Calculated properties

Within r2SCAN+rVV10, C3HO6Tb (Pnma) is found to have an electrons per atom (filled shells, O 2p) of 4.7 and a band centre from the valence band top (filled shells, O 2p) of -3.45 eV.
Within r2SCAN+SOC, HfMgK2Se4 (P2/m) is found to have a r2SCAN gap with the coupling of 1.22 eV.
Within r2SCAN+rVV10 shifted to the HSE06 gap, CdSb2 (Pna21) is found to have a refractive index at 589 nm (along a) of 4.35, a refractive index at 589 nm (along b) of 4.83 and a refractive index at 589 nm (along c) of 4.60.
ThKF5 (C2/c) was studied in DFT-r2SCAN, where its electron density of states mass equals 16 m_e, its effective density of conduction states at 300 K equals 1.6e+21 per cm³, its distance to the next conduction band equals 0.04 eV, its hole mass equals 7.4 m_e, its hole density of states mass equals 10 m_e and its effective density of valence states at 300 K equals 8.4e+20 per cm³.
Within r2SCAN+rVV10, C17H12ClNO (P-1) is found to have a bulk over shear modulus of 2.81, a longitudinal sound speed of 3.50 km/s, a transverse sound speed of 1.72 km/s, a mean sound speed of 1.93 km/s, a Debye temperature of 267 K and a minimum lattice thermal conductivity of 0.83 W/(m K).
NiPt2Ge (Fmmm) was studied in DFT-r2SCAN, where its shear modulus equals 62.0 GPa, its Young's modulus equals 170 GPa, its Poisson ratio equals 0.37, its density equals 15.6 g/cm³, its hydrostatic bulk modulus equals 211 GPa and its universal anisotropy index equals 0.69.
Zr2GeSb (R-3m) was studied in DFT-r2SCAN, where its volume equals 22.7 Å³/atom.
GaZn11Ca (C2/m) was studied in DFT-r2SCAN, where its unscreened plasma energy of free electrons equals 5.82 eV, its least unscreened plasma energy over polarisations equals 4.98 eV, its lowest plasmon equals 12.23 eV, its plasmonic quality −ε1/ε2 at 633 nm equals 0.62, its sunlight absorbed by an opaque piece equals 24 % and its daylight through a 10 nm film equals 11 %.
Within DFT-r2SCAN, Pt9PdMn2 (P4/mmm) is found to have a resistivity times mean free path along worst axis of 15.8 ×10⁻¹⁶ Ω m².
Within DFT-HSE06, zinc thiogallate (ZnGa2S4) (R-3m) is found to have a computed least direct gap of 2.30 eV and a computed band gap with spin-orbit coupling of 2.15 eV.
Within DFT-r2SCAN, Ni2Ta (I4/mmm) is found to have an absorption of a small sphere in water (400 to 700 nm) of 5.7 μm²/μm³ and an absorption of a small sphere in water (700 to 1350 nm) of 3.8 μm²/μm³.
Within r2SCAN+SOC, ZrBa4As4 (P42/nmc) is found to have a valence spin splitting of 0.00 meV, a valence spin splitting coefficient α of 0.00 eV Å, a conduction spin splitting of 0.00 meV and a conduction spin splitting coefficient α of 0.00 eV Å.
Within DFT-r2SCAN, Ag2YAsSe4 (P2/m) is found to have a bulk modulus of 66 GPa.
AlGaAg2Se4 (I-4) was studied in r2SCAN+rVV10, where its bulk over shear modulus equals 4.01, its longitudinal sound speed equals 3.87 km/s, its transverse sound speed equals 1.68 km/s, its mean sound speed equals 1.89 km/s, its Debye temperature equals 194 K and its minimum lattice thermal conductivity equals 0.48 W/(m K).
Pd12CrY3 (P4/mmm) was studied in DFT-r2SCAN, where its states at the Fermi level per eV per atom of its element (Y 4d) equals 0.29, its states at the Fermi level per eV per atom of its element (Cr 3d) equals 1.38 and its states at the Fermi level per eV per atom of its element (Pd 4d) equals 0.45.
BiBaNa (P-62m) was studied in r2SCAN+rVV10, where its energy above hull equals 0.0 meV/atom, its cohesive energy equals 2.94 eV/atom, its density equals 5.61 g/cm³ and its formation energy with spin-orbit coupling equals -0.956 eV/atom.
Within DFT-r2SCAN, PtIn3 (Cmcm) is found to have a resistivity times mean free path along worst axis of 21.9 ×10⁻¹⁶ Ω m².
ScNi2GeO6 (P1) was studied in r2SCAN+U, where its volume equals 10.0 Å³/atom.
ZnMnTeSe (R3m) was studied in r2SCAN+rVV10, where its mean electron effective mass equals 1.30 m_e.
AlAgCa2 (P4/mmm) was studied in DFT-r2SCAN, where its states at the Fermi level per eV per atom of its element (Ca 3d) equals 0.52, its states at the Fermi level per eV per atom of its element (Ag 4d) equals 0.037 and its states at the Fermi level per eV per atom of its element (Al 3p) equals 0.72.
Within DFT-r2SCAN, AlTa5B2 (I4/mcm) (remark: metallic, and in good metals electrons carry most of the heat) is found to have a bulk over shear modulus of 1.47, a longitudinal sound speed of 5.63 km/s, a transverse sound speed of 3.36 km/s, a mean sound speed of 3.72 km/s, a Debye temperature of 456 K and a minimum lattice thermal conductivity of 1.2 W/(m K).
Ga2RhLa2 (C2/m) was studied in DFT-r2SCAN, where its states at the Fermi level equals 0.73 per eV per atom.
Within DFT-r2SCAN, Sr3B6O13H2 (P-1) is found to have a mean Bader charge (Sr) of 1.68 e, a mean Bader charge (H) of 0.61 e, a mean Bader charge (B) of 2.43 e and a mean Bader charge (O) of -1.60 e.
Within r2SCAN+rVV10, La5AsS5 (C2/m) is found to have a states at the Fermi level per eV per atom of its element (La 5d) of 0.56, a states at the Fermi level per eV per atom of its element (La 4f) of 0.083, a states at the Fermi level per eV per atom of its element (As 4s) of 0.001, a states at the Fermi level per eV per atom of its element (As 4p) of 0.061 and a states at the Fermi level per eV per atom of its element (S 3p) of 0.039.
Within DFT-r2SCAN, GaZn3Ag4La2 (P-4m2) is found to have an interband ε2 (0.5 eV) of 138, an interband ε2 (0.75 eV) of 63, an interband ε2 (1 eV) of 41, an interband ε2 (1.25 eV) of 27, an interband ε2 (1.5 eV) of 22 and an interband ε2 (2 eV) of 12.
ZrNb3(PO4)6 (R3) was studied in DFT-r2SCAN, where its net magnetic moment equals 0.03 μB/atom.
C2H6N2O (P21/c) was studied in r2SCAN+rVV10, where its energy above hull equals 64 meV/atom, its cohesive energy equals 4.24 eV/atom and its density equals 1.46 g/cm³.
LaNiZn4 (P-6m2) was studied in DFT-r2SCAN, where its electrons per atom (filled shells, Zn 3d) equals 10 and its band centre from the Fermi level (filled shells, Zn 3d) equals -7.48 eV.
AmCd3P3 (P63/mmc) was studied in DFT-r2SCAN, where its nearest neighbours (Cd–P) equals 2.47 Å and its nearest neighbours (Am–P) equals 2.92 Å.
ZnPd3Sc2 (P-3m1) was studied in DFT-r2SCAN, where its bulk modulus equals 128 GPa.
Within DFT-r2SCAN, Y2Rh5InGe2 (P4/mbm) is found to have a states at the Fermi level per eV per atom of its element (Y 4d) of 0.19, a states at the Fermi level per eV per atom of its element (Rh 4d) of 0.24, a states at the Fermi level per eV per atom of its element (In 5s) of 0.028, a states at the Fermi level per eV per atom of its element (In 5p) of 0.14, a states at the Fermi level per eV per atom of its element (Ge 4s) of 0.054 and a states at the Fermi level per eV per atom of its element (Ge 4p) of 0.13.
Sn2InIr (Cmcm) was studied in DFT-r2SCAN, where its states at the Fermi level equals 0.30 per eV per atom.